Ca1 La1 Pt4 [F-43m, no. 216], palladium incorporated on the platinum sublattice, 1 of 16 replaced by r²SCAN+rVV10 => substitution energy 0.44 eV
Au2 Ca1 Mg4 [P42/mnm, no. 136], strontium incorporated on the calcium sublattice, 1 of 4 replaced by TM => mean density of states in a window of roughly ±0.4 eV centred on E_F 0.405 states/eV per atom
Hf1 Zn3 Zr2 [P4/mmm, no. 123] by mBEEF => calculated E_gap 0.00 eV
Cu6 Sc1 Si2 [P4/mmm, no. 123], neutral oxygen interstitial, cell size N_atoms = 36 by PBEsol => mean density of states in a window of roughly ±0.4 eV centred on E_F 0.334 states/eV per atom
Ag1 Au1 Bi1 Se3 [P21/m, no. 11] by HSE06 => mean density of states in a window of roughly ±0.4 eV centred on E_F 0.337 states/eV per atom
HfTa2SiGe [Pmc21] by r2SCAN => ρ_calc 12.79 g cm⁻³, average nearest-neighbor distance 2.595 Å, lattice constant a 3.509 Å, lattice constant b 6.895 Å, c lattice constant 6.880 Å, average distance from Si to its 9 nearest neighbors 2.655 Å
ordered Sr0.75Ca0.25Ag [P4/mmm, no. 123], cadmium incorporated on the silver sublattice, 1 of 16 replaced by r²SCAN+SOC => mean density of states in a window of roughly ±0.4 eV centred on E_F 0.685 states/eV per atom
Ba6 S8 Zr1 [Fm-3m, no. 225], phosphorus incorporated on the sulfur sublattice (5-fold site), 1 of 16 replaced by mBEEF => cell spin magnetic moment 1.009 μ_B, maximum site-projected spin moment 0.326 μ_B
ScGaAl [P-6m2], Hf substituting for Sc, 1 in 12 by r2SCAN (remark: doubtful) => substitution energy 0.53 eV
Co3 Ni5 [Pmm2, no. 25], neutral cobalt vacancy (site 3 of 3), cobalt-rich, 32 atoms/cell by r2SCAN => E_form 1.59 eV
V2Al3 [C2/m] by optPBE-vdW => isotropic shear modulus μ (Hill approximation) 82.13 GPa, E_VRH 202.1 GPa, Poisson's ratio ν_H in the Hill approximation 0.230
Mo1 Nb3 Ru2(100) [Cmmm, no. 65], slab thickness = 8.9 Å by LDA (remark: doubtful: it includes the strain energy of another functional's geometry) => γ_surf 2.91 J/m2